an isolated Nb adatom at the A-type step (square microfacet) of Ru(0001) was studied in PBEsol, where its minimum Ru distance at the step's foot equals 2.45 Å, its QTAIM charge at the foot of the step equals 0.91 e and its magnitude of the Hirshfeld spin moment at the step's foot equals 0.00 μB. an intermediate of the gas-phase abstraction MoI4 + CH3 → MoI3 + CH3I (quartet, with both the old and the new bonds, off the path) was studied in r2SCAN-D4//ωB97X-D3(BJ) (remark: not checked against measurements), where its H − H(separated reactants) at 298 K equals -12.8 kJ mol⁻¹. Within r2SCAN, diffusion of the pair of substitutional S and a vacancy on Ti sites along the (011) twin boundary in C54 TiSi2 (axis convention a < b < c (shortest to longest)) (remark: not checked against measurements; a path might leave an antisite behind) is found to have a migration energy along [100] of 3.76 eV and a migration energy along [011̄] of 2.84 eV. Ga on Si's site next to Sn on Si's site in alpha-quartz SiO2 (space group P3221) (charge 0, spin 1/2, about C1 symmetry) was studied in r2SCAN on HSE06 geometries, where its total spin-up minus spin-down population of the Ga atoms equals -0.01 electrons, its total spin-up minus spin-down population of the O atoms equals 1.02 electrons, its total spin-up minus spin-down population of the Si atoms equals 0.00 electrons and its total spin-up minus spin-down population of the Sn atoms equals -0.01 electrons. Within HSE06, an O vacancy with added N near the interface of amorphous Al₂O₃ on ZnO(112̄0) (z = 0.5 Å into amorphous Al₂O₃, with z = 0 at interface 1) (remark: one site in one model) is found to have a net spin magnetic moment in charge state 0 of 1 μB, a shortest interatomic distance from the N atom to a bonded neighbour, Al, charge state 0 of 1.846 Å, an IAO-based partial atomic charge on N at total charge 0 of -0.95 e and a largest Hirshfeld-projected spin on any one atom, an N atom, charge state 0 of 0.71 μB. Lanthanum-site iron in hexagonal La₂O₃ (charge +3, spin 2, about C1 symmetry, nucleus: O with 5 La at 2.61 to 2.81 Å and 4 O at 2.87 to 2.95 Å, 3.43 Å from the atom with the most spin) was studied in DD-PBE0 on HSE06 geometries (remark: this charge is never the stable one; a lower, rearranged state exists), where its isotropic ¹⁷O HFCC equals -10.0 MHz, its anisotropic ¹⁷O hyperfine coupling constant b (A∥ = a + 2b) equals -32.1 MHz, its ¹⁷O quadrupole coupling constant equals -15.9 MHz and its spin-up minus spin-down electron count in the atom's Voronoi cell equals 0.901 electrons. adsorption structure of CF₂ on bare, non-hydroxylated m-WO₃(001) (adsorbed without dissociation, 0.92/nm²) was studied in RPBE-D3//r2SCAN+rVV10 (remark: not checked against measurements; a self-trapped state could be lower; the gap nearly closes, so it's sensitive to the cell and method), where its ΔE_ads (negative means binding) equals -1.61 eV. Within RPBE on r2SCAN geometries, Cr migration by the vacancy mechanism in Mo3Al (space group Pm-3n) (on Mo's site, paired with a vacancy of Mo) is found to have a Cr magnetic moment in the lowest-energy configuration of 0 μB. An O atom (bonded to 2 In and 1 Ga; to 2 In and 2 Ga without the defect; 2.78 Å from the defect) at an O vacancy holding two H (charge 0; as two H on metals; the missing O was bonded to 3 In and 1 Ga; nearest metals In at 1.9 Å, In at 2.1 Å, Ga at 2.4 Å, In at 2.5 Å and In at 3.9 Å) in amorphous In-Ga mixed oxide with a molar In-to-Ga ratio of 1:1 was studied in HSE06 on r2SCAN geometries (remark: such values missed their lab check; a learned potential made the glass), where its nuclear quadrupole coupling constant C_Q of ¹⁷O equals 4.60 MHz. Si₂Cl₆* → SiCl₂SiCl₃* + Cl* on Co-precovered, Si-terminated CoSi₂(111) (5.4 Co/nm²) (surface cell area 1.12 nm²) was studied in r2SCAN+rVV10//rev-vdW-DF2 (remark: the same calculation in rev-vdW-DF2 missed its lab check on clean surfaces' barriers; may include the slab's own magnetism; the saddle is mainly another motion than the bond's breaking), where its E_a from the adsorbed reactant equals 0.08 eV and its transition-state level on the energy profile, with the gas-phase reactant as zero equals -1.02 eV. Al_Cd at the Cd core of the 30° Shockley partial dislocation in CdTe (space group F4̄3m) (Burgers vector 1/6⟨112⟩, line along ⟨110⟩, glide plane (111), core structure: glide set, unreconstructed, one defect per 18.5 Å of line) was studied in r2SCAN (remark: this method missed its lab check in Si; includes the potential of a charged line, which depends on the cell), where its dislocation binding energy for a Fermi level 0.36 eV above the valence band maximum, positive if attractive equals -0.15 eV and its dislocation binding energy for a Fermi level 1.12 eV above the valence band maximum, positive if attractive equals 0.67 eV. an adlayer of dmap on Al-terminated NiAl(100) (1.0 nm² cell, dmap: 1-dimethylamino-2-propoxide) was studied in RPBE//rev-vdW-DF2 (remark: not checked against measurements; a forced packing, past saturation), where its ΔE_f per adsorbate at θ = 5.0 nm⁻² (ref. CH₄(g), H₂O(g), NH₃(g), H₂(g)) equals 6.04 eV and its ΔE_f per adsorbate at θ = 6.0 nm⁻² (ref. CH₄(g), H₂O(g), NH₃(g), H₂(g)) equals 7.19 eV.